According to PW6B95-D3(BJ)//ωB97X-D3(BJ), Pt(CH₃)₂(CO)₂ + CH₃CH₂I → Pt(C₂H₅)(CH₃)₂I(CO)₂ (gas phase, oxidative addition) (remark: the same calculation in ωB97M-V missed its lab check on transition metals' reaction enthalpies) has a reaction enthalpy at 298 K of 0.5 kJ/mol. At the r2SCAN-D4//ωB97X-D3(BJ) level, the bimolecular gas-phase exchange Nb(CH₃)₂Cl₃ + Al(CH₃)₃ → Nb(CH₃)₃Cl₂ + Al(CH₃)₂Cl (remark: not checked against measurements) shows a reaction enthalpy at 298 K of -20.3 kJ/mol. At the r2SCAN-D4//ωB97X-D3(BJ) level, HfF₄ + CH₃SH → Hf(CH₃S)F₃ + HF (gas-phase protonolysis) (remark: the same calculation in ωB97M-V missed its lab check on transition metals' reaction enthalpies) shows a reaction enthalpy at 298 K of 96.0 kJ/mol. At the r2SCAN-D4//ωB97X-D3(BJ) level, the bimolecular gas-phase exchange IrH₂F₄ + SiH₄ → IrH₃F₃ + SiH₃F (remark: not checked against measurements; a species has a lower, rearranged form; strong spin-orbit coupling is left out; a species is a high-lying quartet, not what would really form) shows a reaction enthalpy at 298 K of -68.3 kJ/mol.